Computed values

formula	case	theory	remark	⁷¹Ga quadrupolar coupling constant C_Q [MHz]
a-InGaZnO4	Ga atom (bonded to 5 O; 3.85 Å from the defect) at an O vacancy holding two H (charge 0; as two H on metals; the missing O was bonded to 3 In and 1 Zn; nearest metals Zn at 1.9 Å, In at 2.2 Å, In at 2.2 Å, In at 2.3 Å and Zn at 3.0 Å)	HSE06 on r2SCAN geometries	such values missed their lab check; a learned potential made the glass	10.4